compound & space group & case & theory & remark & result \\
\hline
CaC2 & P-1 & started as P-1 (form 2) & DFT (PBEsol) & doubtful & unit cell dimension c 7.146 Å; smallest separation between any calcium atom and another atom 2.551 Å \\
TaNb$_5$AsP$_5$ & Cm, no. 8 & - & DFT (PBEsol) & - & shortest P–neighbor distance in the first coordination shell 2.512 Å; maximum first-shell bond length around phosphorus 2.547 Å \\